Q: What does r2SCAN+rVV10 give for the reaction Si-O + NH3 → Si-NH2 + H-O of one molecule with one Si-O bond in SiOₓ (amorphous, x = 1.5, cell formula Si₄₄O₆₆) (at one 1.63 Å bond picked for a low transition state, with the attacked Si bonded to 3 O and 1 Si, and the leaving O to 2 Si at an angle of 157° to the bond, in the product) (remark: the glass is a bond-switching model)?
A: The Bader charge on the attacked Si atom is 2.52 e, the AIM charge on the departing oxygen atom is -1.52 e, the Bader charge on the N atom of the molecule is -1.62 e and the AIM charge on the hydrogen atom being transferred is 0.64 e.

Q: What does r2SCAN+rVV10 give for the reaction Si-O + H2 → Si-H + H-O of one molecule with one Si-O bond in Hf₂Si₂O₅N₂ in the amorphous state (at one 1.59 Å bond picked as typical, with the attacked Si bonded to 2 O and 2 N, and the leaving O to 1 Si and 1 Hf at an angle of 171° to the bond, with the molecule beside it, before it reacts) (remark: a learned potential made the glass)?
A: The Bader charge on the attacked Si atom is 3.18 e, the AIM charge on the departing oxygen atom is -1.51 e, the Bader effective charge of the attacking H atom from the molecule is 0.00 e and the AIM charge on the hydrogen atom being transferred is 0.00 e.

Q: What does r2SCAN+rVV10 give for the reaction Si-N + HCl → Si-Cl + H-N of one molecule with one Si-N bond in amorphous Si4O5N2 (at one 1.73 Å bond picked as typical, with the attacked Si bonded to 2 O and 2 N, and the leaving N to 3 Si at angles of 107° and 129° to the bond, before the molecule comes) (remark: a learned potential made the glass)?
A: The Bader charge on the attacked Si atom is 3.18 e and the AIM charge on the departing nitrogen atom is -2.31 e.

Q: What does r2SCAN+rVV10 give for the reaction Si-H + HCl → Si-Cl + H2 of one molecule with one Si-H bond in H₁₂Si₁₀₈ model of a-Si:H with 10% H (at one 1.5 Å bond picked as typical, with the attacked Si bonded to H at 1.50, Si at 2.33, Si at 2.35 and Si at 2.48 Å, and the leaving H to 1 Si, in the product) (remark: a learned potential made the glass)?
A: The Bader charge on the attacked Si atom is 0.46 e and the Bader charge on the Cl atom of the molecule is -0.76 e.

Q: What does r2SCAN+rVV10 give for the reaction Si-Si + H2 → Si-H + H-Si of one molecule with one Si-Si bond in amorphous SiOₓ with x = 1.75 (modelled as Si40O70) (at one 2.35 Å bond picked as typical, with the attacked Si bonded to 3 O and 1 Si, and the leaving Si to 3 O and 1 Si at angles of 105°, 112° and 116° to the bond, with the molecule beside it, before it reacts) (remark: the glass is a bond-switching model)?
A: The Bader charge on the attacked Si atom is 2.54 e, the AIM charge on the departing silicon atom is 2.44 e, the Bader effective charge of the attacking H atom from the molecule is 0.01 e and the AIM charge on the hydrogen atom being transferred is 0.00 e.

Q: What does r2SCAN+rVV10 give for the reaction Si-O + H2O → Si-OH + H-O of one molecule with one Si-O bond in TiSi₂O₆ in the amorphous state (at one 1.61 Å bond picked for a low transition state, with the attacked Si bonded to 4 O, and the leaving O to 1 Si and 2 Ti at angles of 111° and 138° to the bond, at the transition state) (remark: a learned potential made the glass; other bonds change too; the attacked bond doesn't fully break)?
A: The Bader charge on the attacked Si atom is 3.23 e, the AIM charge on the departing oxygen atom is -1.43 e, the Bader charge on the O atom of the molecule is -1.31 e and the AIM charge on the hydrogen atom being transferred is 0.65 e.

Q: What does r2SCAN+rVV10 give for the reaction Si-O + H2 → Si-H + H-O of one molecule with one Si-O bond in amorphous Al2SiO5 (at one 1.57 Å bond picked for a low transition state, with the attacked Si bonded to 4 O, and the leaving O to 1 Si and 1 Al at an angle of 121° to the bond, at the transition state) (remark: a learned potential made the glass; other bonds change too; the attacked bond doesn't fully break)?
A: The Bader charge on the attacked Si atom is 3.24 e, the AIM charge on the departing oxygen atom is -1.52 e, the Bader effective charge of the attacking H atom from the molecule is -0.64 e and the AIM charge on the hydrogen atom being transferred is 0.57 e.

Q: What does r2SCAN+rVV10 give for the reaction Si-O + HBr → Si-Br + H-O of one molecule with one Si-O bond in MgSiO₃ in the amorphous state (at one 1.66 Å bond picked for a low transition state and for a low product, with the attacked Si bonded to 4 O, and the leaving O to 1 Si and 2 Mg at angles of 93° and 115° to the bond, in the product) (remark: a learned potential made the glass; other bonds change too; the molecule splits at another bond first; the attacked bond doesn't fully break)?
A: The Bader charge on the attacked Si atom is 3.11 e, the AIM charge on the departing oxygen atom is -1.47 e, the Bader charge on the Br atom of the molecule is -0.75 e and the AIM charge on the hydrogen atom being transferred is 0.66 e.

Task: estimate the r2SCAN+rVV10 result for the reaction Si-H + HBr → Si-Br + H2 of one molecule with one Si-H bond in a-SiCN:H (21 at.% H, Si₄₆N₃₂C₂₆H₂₈) (at one 1.5 Å bond picked as typical, with the attacked Si bonded to H at 1.50, C at 1.78, C at 1.82 and C at 1.97 Å, and the leaving H to 1 Si, at the transition state) (remark: the glass is a bond-switching model; other bonds change too).
Answer: Bader charge on the attacked Si atom 2.62 e, AIM charge on the departing hydrogen atom -0.08 e, Bader charge on the Br atom of the molecule -0.66 e and AIM charge on the hydrogen atom being transferred 0.03 e

Q: What does r2SCAN+rVV10 give for the reaction Si-O + HBr → Si-Br + H-O of one molecule with one Si-O bond in borophosphosilicate glass with three B and two P to 14 Si (modelled as Si28B6P4O75) (at one 1.62 Å bond picked for a low transition state, with the attacked Si bonded to 4 O, and the leaving O to 2 Si at an angle of 137° to the bond, in the product) (remark: the glass is a bond-switching model)?
A: The Bader charge on the attacked Si atom is 3.14 e, the AIM charge on the departing oxygen atom is -1.46 e, the Bader charge on the Br atom of the molecule is -0.67 e and the AIM charge on the hydrogen atom being transferred is 0.65 e.

Q: What does r2SCAN+rVV10 give for the reaction Si-O + HF → Si-F + H-O of one molecule with one Si-O bond in Y₂Si₂O₇ in the amorphous state (pre-reaction complex at a representative 1.64 Å Si–O bond, attacked Si coordinated by 4 O, leaving O by 2 Si at 134° to that bond) (remark: a learned potential made the glass; other bonds change too)?
A: The Bader charge on the attacked Si atom is 3.21 e, the AIM charge on the departing oxygen atom is -1.60 e, the Bader charge on the F atom of the molecule is -0.82 e and the AIM charge on the hydrogen atom being transferred is 0.72 e.

Q: What does r2SCAN+rVV10 give for the reaction Si-O + HBr → Si-Br + H-O of one molecule with one Si-O bond in amorphous SiO2 of ordinary density, built by bond switching (at one 1.6 Å bond picked as typical, with the attacked Si bonded to 4 O, and the leaving O to 2 Si at an angle of 147° to the bond, before the molecule comes) (remark: the glass is a bond-switching model)?
A: The Bader charge on the attacked Si atom is 3.27 e and the AIM charge on the departing oxygen atom is -1.63 e.